Calculated properties

At the ωB97X-D3(BJ) level, gas-phase HI activation by Co(CH2CHCH2)(CO)2 through oxidative addition to yield CoH(CH2CHCH2)I(CO)2 shows a transition-state entropy at 298 K and 1 bar (relative to the separated reactants, singlet path, step 2 of 2) of -156.6 J/(mol K) and a zero-point contribution to the transition-state enthalpy (relative to the separated reactants, singlet path, step 2 of 2) of 7.2 kJ/mol. At the r²SCAN level, Ir migration by the vacancy mechanism in Ag in Fm-3m (on Ag's site, paired with a vacancy of Ag) (remark: this method missed its lab check on differences between solutes) shows an activation energy of diffusion with equilibrium vacancies of 2.29 eV and an activation energy of diffusion at a fixed vacancy concentration of 1.45 eV. At the DD-r²SCAN level, the Os(Ge) defect in diamond-cubic germanium (charge-state-specific ground-state geometry) shows a relaxation volume (charge 0) of -3.1 Å³, a slope of the formation energy with tensile biaxial strain in the (001) plane (charge 0) of 19 meV/% and a slope of the formation energy with tensile strain under uniaxial stress along [110] (charge 0) of 9 meV/%. At the r²SCAN+rVV10 level, a Co atom (bonded to 5 C and Co; one of 2 alike) of intact adsorbed dicobalt hexacarbonyl tert-butylacetylene on hydroxylated m-ZrO2(-111) at a bridging OH coverage of 4.5 nm⁻² (surface concentration Γ = 0.75 nm⁻²) (remark: at best metastable, as a reacted form is lower) shows a shortest bond length Co-C of 1.75 Å, a longest bond length Co-C of 1.97 Å, a bond length Co-Co of 2.45 Å and a height above the adsorbate-free surface's top heavy atom of 3.1 Å. According to binary-encounter-Bethe (BEB) theory on G0W0 levels//ωB97X-D3(BJ), gaseous PBr3 (name: phosphorus tribromide) (remark: not checked against measurements) has an electron-impact ionization rate coefficient (Maxwellian electrons, kT = 2 eV) of 5.4e-16 m³/s, an electron-impact ionization rate coefficient (Maxwellian electrons, kT = 3 eV) of 4.5e-15 m³/s, an electron-impact ionization rate coefficient (Maxwellian electrons, kT = 5 eV) of 2.8e-14 m³/s and an electron-impact ionization rate coefficient (Maxwellian electrons, kT = 10 eV) of 1.3e-13 m³/s. At the HSE06 on r²SCAN+rVV10 geometries level, wurtzite ZnO with Se on 8.33% of the anion sites (stress-free, Zn48O44Se4 cell, lowest unconstrained path found for polarization reversal in 48 formula units) (remark: not checked against measurements) shows a switching barrier of 56.2 meV per formula unit. At the r²SCAN+rVV10 level, Mg-doped layered hexagonal ZnS (25% of cation sites, layers held flat) (fully relaxed Zn36Mg12S48 supercell, one special quasi-random structure) (remark: not checked against measurements) shows an energy relative to the wurtzite phase of 277.2 meV per formula unit. According to r²SCAN, an In atom (with a share of the trapped electrons; neighbours O at 2.17, 2.23, 2.31 and 2.34 Å; nearest metal Ga at 2.76 Å; 1.94 Å from the defect) at an O vacancy holding one H (charge -1; as H on metal; the missing O was bonded to 1 In and 2 Ga; nearest metals Ga at 1.7 Å, Ga at 1.9 Å, In at 1.9 Å, In at 3.2 Å and In at 3.3 Å) in amorphous In-Ga oxide (In:Ga = 2:1) (remark: a learned potential made the glass; it may ionize in a larger cell; metals trap two of the electrons, and in HSE06 such forms are almost never as stable as charge +1) has a gain of s electrons in the atom's sphere (relative to the same atom without the defect) of 0.19. At the harmonic transition-state theory on RPBE//rev-vdW-DF2 level, the elementary step RhCl(PF3)2* → Rh(PF3)2* + Cl* on Zn-covered Rh(111) with 15.9 preadsorbed Zn atoms per nm² (A = 1.57 nm²) (remark: may be too fast, as any rise to the separated fragments isn't counted) shows a log10 of the reaction probability per collision from the gas (300 °C) of 0.0. According to r²SCAN+rVV10 on rev-vdW-DF2 geometries, an ordered monolayer of the amine C18H39N (R-NH2 → RNH2*, R = octadecyl) on bare ZrN(100) (remark: this kind of calculation missed its lab check) has a packing density with the lowest energy per molecule (out of 3.18, 3.82 and 4.77) of 3.82 molecules/nm². At the ωB97M-V with measured sublimation enthalpies and rev-vdW-DF2's formation energy of the solid level, the reaction TiCpCl3(g) + 17/3 SiH2Cl2(g) → TiSi2(s) + 5/3 CH3CCH(g) + 11/3 SiCl2(g) + 4/3 H2(g) + 7 HCl(g) (remark: this method missed its lab check) shows a reaction enthalpy at 298 K of 12.36 eV. At the r²SCAN level, copper on Sc sites in the Al3Sc(111) / N-terminated WC-type TaN(0001) coincidence interface (0.87 nm² of interface per solute atom, surface cell ratio 1:4, relative rotation 0°, residual TaN strain -1.6% / -1.6%) (remark: not checked against measurements; an idealized interface, with no sites tried inside the TaN; the conductor would break within itself first; the fracture surfaces are metastable) shows a free-surface segregation energy from a substitutional site in bulk Al3Sc (negative if bound) (solute on the TaN fracture surface) of 0.42 eV.